Task: estimate the r2SCAN result for the (101) facet of CaMnSb₂ (#129) (11.9 Å film) (remark: not the ground state; doubtful).
Answer: work function 4.29 eV

Task: estimate the BEEF-vdW result for a sheet of Zr2PS2 (R-3m) (1 layer).
Answer: work function 5.77 eV

Task: estimate the r2SCAN result for the (110) facet of MgPtNiAl (#216) (4.3 Å film).
Answer: work function 4.07 eV

Task: estimate the PBEsol+D3(BJ) result for the (100) facet of Mg₅Sb (#65) (11.1 Å film).
Answer: work function 3.72 eV

Q: What does PBEsol give for the (001) facet of CrGe₂ (#62) (8.2 Å film)?
A: The work function is 4.02 eV.

Q: What does HSE06 give for a (100)-oriented slab of CaAuGa (about 8 Å thick (on the ordered crystal's own axes), with Y for the outermost Ca)?
A: The work function is 3.19 eV.

Task: estimate the r2SCAN+rVV10 result for the (0001) facet of ScZr₃In₃ (#176) (9.8 Å film).
Answer: work function 4.08 eV

Q: What does vdW-DF2 give for the (110) facet of monoclinic V₆C₅ (#12) (4.2 Å film)?
A: The work function is 3.96 eV.